First-principles data

Formula & System & Method & Remark & Transition-state Ru–Cl bond length for the bond being broken [angstrom] & Modulus of the imaginary harmonic frequency of the transition structure on a rigid slab [cm-1] & net Bader charge of the adsorbate at the transition state [e] & E$_{ZPE}$(TS) − E$_{ZPE}$(IS) [eV] \\
\hline
the reaction RuCl4* → RuCl3* + Cl* on Ru(0001) precovered with 23.6 B per nm² & 1.02 nm² cell & rev-vdW-DF2 & the layer has a lower arrangement that the search missed; the barrier may be far too high, as the path may not begin at the reactant's lowest pose; the layer rearranges into a higher form than its reference, and a lower one may exist; the search may have missed a lower arrangement of the layer & 2.76 & 40 & -1.55 & -0.02 \\